* ruthenium monosilicide (RuSi) (Pm-3m, No. 221), isolated 1.77 nm thick (111) slab, 21 atomic layers, both faces Si-terminated, 300 K, current along [10-1]: PBEsol + non-self-consistent spin-orbit coupling on rescaled r2SCAN geometries (remark: not checked against measurements) ratio to the bulk's conductivity (at the same constant relaxation time) 0.774